| Crystal | Symmetry | Case | Theory | Remark | Result |
|---|---|---|---|---|---|
| KMn2S2 | I4/mmm | - | HSE06 hybrid DFT | - | calculated minimum vertical gap between the valence and conduction bands 1.03 eV |
| NbSn | C2/m | without spin polarization | r2SCAN meta-GGA | - | formation energy -0.09 eV per atom |
| HfSn3 | Pmma | - | r2SCAN meta-GGA | - | V/N 25.8 Å^3/atom |
| MgNb2Si | Cmcm | - | r2SCAN meta-GGA | - | D_calc 5.48 g/cc; ΔE vs. competing phases 337 meV/atom; atomization energy per atom 4.97 eV per atom; DOS at the Fermi level 0.36 per eV per atom |
| HfNbMnFe3 | R3m | - | r2SCAN meta-GGA | - | V/N 14.2 Å^3/atom |
| CrO | P4_2/mmc | - | r²SCAN+U | - | V/N 11.8 Å^3/atom |
| Lu2Co3Ru | P6_3/mmc | double counting: fixed, kelvin: 600 | PBEsol+DMFT at 600 K with a fixed double counting, paramagnetic | - | energy gap from paramagnetic DMFT 0.0 eV; DMFT quasiparticle mass enhancement m*/m_b 1.60; DMFT Sommerfeld coefficient C_el/T per formula unit 26.5 mJ/(mol K²); maximum persistent local moment μ_loc (one Cartesian component, paramagnetic DMFT) 0.40 μ_B; largest unscreened (instantaneous) local moment along one axis within DMFT 1.53 μ_B |
| PbSnTe2 | P4/mmm | - | r²SCAN+rVV10 | - | D_calc 7.31 g/cc; ΔE vs. competing phases 8 meV/atom; atomization energy per atom 3.27 eV per atom |
| Y2ZnNiSe5 | P1 | - | r²SCAN+rVV10 | - | largest atom-resolved magnetic moment 1.30 μ_B; μ_0M_s 0.00 T; abs(P(E_F)) 10 % |
| PdGaS3 | R-3m | - | r²SCAN+rVV10 | - | V/N 19.0 Å^3/atom |
| AlV2O4 | Imma | - | r²SCAN+U | not an altermagnet | spin polarisation of the current along its most favourable direction 0.00 %; maximum altermagnetic spin splitting 0.00 eV; avg. altermagnetic splitting ΔE_avg 0.000 eV |
| MgNiMnO4 | Pmma | - | r²SCAN+U | - | net magnetization 0.00 μB/atom |